DFT results

1. NaBa2NpO6 (Fm-3m, #225): DD-r²SCANH with spin-orbit coupling Eg^dir − Eg (DD-r2SCANH) 0.00 eV
2. LiCaAuC4 (C2, #5): DD-r²SCANH with spin-orbit coupling Eg^dir − Eg (DD-r2SCANH) 0.36 eV